Calculated properties

According to DFT-LDA, Ga<sub>2</sub>InBiO<sub>6</sub> in R-3 (R-3 order with 100% unlike pairs) (remark: doubtful: it includes the strain energy of another functional's geometry) has an E<sub>f</sub> of -1.82 eV atom⁻¹. According to PBE+U, VKF<sub>4</sub> in Pmmn has an E<sub>f</sub> of -3.22 eV atom⁻¹. At the PET-OMAD-S (machine-learned potential) level, TaWSSe<sub>3</sub> in P3m1 (remark: doubtful: it includes the strain energy of another functional's geometry) shows an E<sub>f</sub> of -0.79 eV atom⁻¹. At the r2SCAN+rVV10 level, ordered NbAs<sub>0.5</sub>P<sub>0.5</sub> in P1 (remark: doubtful: it includes the strain energy of another functional's geometry) shows an E<sub>f</sub> of -0.93 eV atom⁻¹. According to r2SCAN+rVV10, NiIr<sub>2</sub>PtSi<sub>4</sub> in Pm (remark: doubtful: it includes the strain energy of another functional's geometry) has an E<sub>f</sub> of -0.71 eV atom⁻¹. According to DFT-LDA, BaSrHf2O6 in Amm2 has an E<sub>f</sub> of -3.80 eV atom⁻¹. At the DFT-LDA level, La4MnOS6 in P63mc (remark: not the ground state; doubtful: it includes the strain energy of another functional's geometry) shows an E<sub>f</sub> of -2.25 eV atom⁻¹. According to GGA-PBE, SnTiPb<sub>2</sub>O<sub>6</sub> in Pmm2 has an E<sub>f</sub> of -1.84 eV atom⁻¹. At the PET-MAD-S 1.6 (machine-learned potential) level, SnPBr in P3m1 (remark: doubtful: it includes the strain energy of another functional's geometry) shows an E<sub>f</sub> of -0.22 eV atom⁻¹. At the GGA-PBE level, ZnCuNI in R3m shows an E<sub>f</sub> of 0.48 eV atom⁻¹. At the DFT-LDA level, PbSn4S5 in I4/mmm shows an E<sub>f</sub> of -0.51 eV atom⁻¹. According to LAK, WRuO<sub>5</sub> in I4mm (remark: doubtful: it includes the strain energy of another functional's geometry) has an E<sub>f</sub> of -1.57 eV atom⁻¹.